PET-OMAD-S (machine-learned potential) gives Ta7Li6 (R-3m) a shear modulus (Hill average) of 28.88 GPa, a Young's modulus (Hill average) of 78.79 GPa, an elastic constant C11 of 178.6 GPa, an elastic constant C12 of 135.5 GPa, an elastic constant C13 of 52.79 GPa and an elastic constant C33 of 106.3 GPa.

DFT-PBEsol predicts that BaPbF6 (R-3) has a shear modulus (Hill average) of 22.37 GPa, a Young's modulus (Hill average) of 55.65 GPa, an elastic constant C11 of 69.39 GPa, an elastic constant C12 of 18.65 GPa and an elastic constant C13 of 12.06 GPa.